Calculated properties

When a W atom occupying a Si site in glassy O₀.₄₅₄₅Si₀.₃₆₃₆N₀.₁₈₁₈ is calculated with HSE06 (remark: this method failed its lab check in oxides; a learned potential made the glass; HSE06 spreads holes too much in silica), the standard deviation over sites of the +2/+1 transition level above the valence band edge is 0.58 eV, the standard deviation over sites of the +1/0 transition level above the valence band edge is 0.50 eV and the standard deviation over sites of the 0/-1 transition level above the valence band edge is 0.60 eV. We ran HSE06 on a Sb atom occupying a Si site in glassy Si₀.₄N₀.₄O₀.₂ (remark: this method failed its lab check in oxides; a learned potential made the glass) and found that its standard deviation over sites of the +1/0 transition level above the valence band edge is 0.56 eV, its standard deviation over sites of the 0/-1 transition level above the valence band edge is 0.44 eV and its standard deviation over sites of the +1/-1 transition level above the valence band edge is 0.48 eV. When a Eu atom occupying a Hf site in glassy O₀.₆₆₆₇Hf₀.₃₃₃₃ is calculated with HSE06 (remark: this method failed its lab check; a learned potential made the glass), the standard deviation over sites of the 0/-1 transition level above the valence band edge is 0.19 eV and the standard deviation over sites of the -1/-2 transition level above the valence band edge is 0.26 eV. When holes trapped by the film itself in glassy O₀.₆Al₀.₄ is calculated with HSE06 (remark: this method failed its lab check; a learned potential made the glass), the standard deviation over sites of the +2/+1 transition level above the valence band edge is 0.48 eV, the standard deviation over sites of the +1/0 transition level above the valence band edge is 0.25 eV and the standard deviation over sites of the +2/0 transition level above the valence band edge is 0.27 eV. We ran HSE06 on interstitial Cu in amorphous Zr2Al2O7 (remark: this method failed its lab check; a learned potential made the glass) and found that its standard deviation over sites of the +3/+2 transition level above the valence band edge is 0.35 eV, its standard deviation over sites of the +2/+1 transition level above the valence band edge is 0.45 eV, its standard deviation over sites of the 0/-1 transition level above the valence band edge is 0.71 eV and its standard deviation over sites of the +1/-1 transition level above the valence band edge is 0.31 eV. We ran HSE06 on a Fe atom occupying a Mg site in glassy O₀.₆Si₀.₂Ca₀.₁Mg₀.₁ (remark: this method failed its lab check; a learned potential made the glass; HSE06 spreads holes too much in silica; the carrier often lies away from the defect) and found that its standard deviation over sites of the +2/+1 transition level above the valence band edge is 0.08 eV. When a N interstitial in glassy O₀.₄₅₄₅Hf₀.₁₈₁₈Si₀.₁₈₁₈N₀.₁₈₁₈ is calculated with HSE06 (remark: this method failed its lab check in oxides; a learned potential made the glass), the standard deviation over sites of the 0/-3 transition level above the valence band edge is 0.28 eV and the standard deviation over sites of the +1/-3 transition level above the valence band edge is 0.24 eV. We ran HSE06 on a Cu interstitial in glassy O₀.₆₂₅Al₀.₂₅Si₀.₁₂₅ (remark: this method failed its lab check; a learned potential made the glass; HSE06 spreads holes too much in silica) and found that its standard deviation over sites of the +2/+1 transition level above the valence band edge is 0.32 eV, its standard deviation over sites of the +1/0 transition level above the valence band edge is 0.33 eV, its standard deviation over sites of the 0/-1 transition level above the valence band edge is 0.60 eV and its standard deviation over sites of the +1/-1 transition level above the valence band edge is 0.31 eV.